Simulation summary

At the r2SCAN meta-GGA level, a (100)-oriented tetragonal strontium nickel tungstate surface shows an ionization energy of 5.73 eV.
According to r²SCAN+U, a (110)-oriented NiTm₂BaO₅ surface [Immm] (remark: 4f levels left out) has an ionization energy of 3.83 eV.